Calculated properties

formula & space group & theory & nearest-neighbour bond length d(Au–H) [Å] & nearest-neighbour bond length d(Rb–H) [Å] \\
\hline
RbAuH3 & I4/mmm & r2SCAN meta-GGA & 1.65 & 3.09 \\